According to HSE06, an Al–C defect pair (Al<sub>Si</sub>–C<sub>i</sub>) in 4H-silicon carbide (4H polytype, charge 0, spin 1/2, on the quasi-cubic site of Si, about Cs symmetry, nucleus: C with 4 Si at 1.88 to 1.91 Å, 2.72 Å from the atom with the most spin, mean of 2 alike) has an isotropic ¹³C hyperfine coupling a of 44.0 MHz, an axial ¹³C hyperfine coupling b (A∥ = a + 2b) of 4.02 MHz, a net spin on the atom (in its Voronoi cell) of 0.042 electrons, a net s spin on the atom (in its PAW sphere) of 0.006 electrons and a net p spin on the atom (in its PAW sphere) of 0.021 electrons.